Calculated properties

formula	space group	system	method	remark	result
WGeSi	#107	-	DFT (LDA)	-	density of states within about 0.2 eV of the Fermi energy 0.191 states/eV per atom; mean Fermi velocity ⟨v_F⟩ 4.661 10⁵ m/s
ZrTiVN	P-6m2	-3% biaxial strain in the (0001) plane	vdW-DF2	-	density of states within about 0.2 eV of the Fermi energy 1.118 states/eV per atom; strain-induced change in total energy 28.57 meV per atom; avg. in-plane stress (+ = tension) -10.43 GPa
4H hexagonal silver	-	-	SCC-DFTB (tight binding)	-	density of states within about 0.2 eV of the Fermi energy 0.345 states/eV per atom; mean Fermi velocity ⟨v_F⟩ 11.38 10⁵ m/s
ZnPbS2	#129	at p = 2 GPa	DFT (LDA)	-	density of states within about 0.2 eV of the Fermi energy 0.222 states/eV per atom
ZrIr4Ga	#216	-	DFT-PBE	-	density of states within about 0.2 eV of the Fermi energy 0.976 states/eV per atom
RuCo3Si4	#146	(0001) biaxial strain, ε = +1%	DFT-PBEsol	-	density of states within about 0.2 eV of the Fermi energy 0.614 states/eV per atom; spin polarization P close to the Fermi level -45.61 %; largest atomic spin magnetic moment 0.273 μ_B
rock salt gallium arsenide	#225	-	PW91	-	density of states within about 0.2 eV of the Fermi energy 0.581 states/eV per atom; mean Fermi velocity ⟨v_F⟩ 9.274 10⁵ m/s; energy difference ΔE with respect to the wurtzite phase 315.3 meV per atom
Ti4MoC5	#166	+1.5% [0001] uniaxial strain	DFT-PBEsol	-	density of states within about 0.2 eV of the Fermi energy 0.242 states/eV per atom
Re3As2S3	#189	-	DFT-PBE	-	density of states within about 0.2 eV of the Fermi energy 0.596 states/eV per atom
Hg3Te2S	#164	-	DFT-r2SCAN	doubtful	density of states within about 0.2 eV of the Fermi energy 0.441 states/eV per atom
zirconium ditelluride	#194	-	PBE+D3(BJ)	doubtful	density of states within about 0.2 eV of the Fermi energy 0.329 states/eV per atom
NiCu2Zn	#123	-	DFT-PBEsol	-	density of states within about 0.2 eV of the Fermi energy 0.280 states/eV per atom; mean Fermi velocity ⟨v_F⟩ 6.338 10⁵ m/s